When Pb substituting for Bi in CsBiO2 (C2/c) (1 in 8) is calculated with PBEsol, the total magnetic moment per cell is 1 μB and the maximum site-projected spin moment is 0.168 μB.
We ran PBEsol on the (010) facet of In2Ag2GeO6 (#12) (t_film = 9.5 Å) and found that its IP is 4.57 eV.
We ran BEEF-vdW on neutral antisite Ni on the Ag sublattice (site 7 of 8) in In5Ag8Ni (#6) (28-site supercell, all Δμ = 0 relative to the elemental phases) (remark: doubtful: it includes the strain energy of another functional's geometry) and found that its E_form is -0.02 eV.
We ran PBEsol on Ba replacing Sr (18-fold site) in Al8InSr5 (#166) (1 out of 20) and found that its density of electronic states g(E) within roughly 0.4 eV on either side of the Fermi level is 0.474 states/eV per atom.
When a sheet of NbSe5 (#63) (1-layer) is calculated with rVV10 (remark: doubtful), the work function is 4.49 eV.
When a neutral Cd vacancy in Mg2CdZnTe4 (I-42m) (32-atom cell) is calculated with r²SCAN, the mean outward relaxation of the nearest neighbours around the defect is -0.036 Å and the maximum displacement of a host atom from its unrelaxed position is 0.122 Å.
We ran HSE06+D3(BJ) on neutral antisite I on the Pb sublattice in PbLa2I2 (#166) (supercell of 35 atoms) and found that its calculated widest gap in the density of states around EF is 0.594 eV and its calculated energy gap between occupied and unoccupied states is 0.000 eV.
When neutral antisite vanadium on the Ti sublattice in VTi2C (#194) (supercell of 32 atoms) is calculated with PBEsol (remark: doubtful: the cells may differ in a second way, such as a distortion that only some of them made, so their differences needn't come from the stated change), the density of electronic states g(E) within roughly 0.4 eV on either side of the Fermi level is 1.002 states/eV per atom.
When Mo3TaS3Se5 (#156) is calculated with r²SCAN+rVV10, the density of electronic states g(E) within roughly 0.4 eV on either side of the Fermi level is 0.222 states/eV per atom.
When AuCu6Sn5 (Pm) is calculated with r²SCAN, the density of electronic states g(E) within roughly 0.4 eV on either side of the Fermi level is 0.351 states/eV per atom.
We ran r²SCAN on the (010) facet of ZrY5Sb6 (#12) (t_film = 19.3 Å) and found that its surface energy per unit area is 1.10 J/m².
We ran HSE06+D3(BJ) on neutral antisite Se on the S sublattice in Ga4Se3S (#12) (32-site supercell, all Δμ = 0 relative to the elemental phases) (remark: doubtful: it includes the strain energy of another functional's geometry) and found that its E_form is 0.29 eV.
When GaNi2Zr2Sb (#122) is calculated with PBEsol+DMFT, the largest paramagnetic-state d-shell local moment at long times is 0.028 μB and the max. d-shell μ_inst is 1.007 μB.
We ran PBEsol on the (11-20) surface of FeCoPt (P-6m2) (8.2 Å film) and found that its work function is 5.02 eV.
We ran r²SCAN on the (110) surface of Fe2Pt4Ni3 (C2/m) (10.2 Å film) and found that its work function is 4.66 eV.
We ran HSE06 on the (100) facet of TiAg2MgS4 (#82) (t_film = 14.1 Å) and found that its calculated E_gap is 2.21 eV.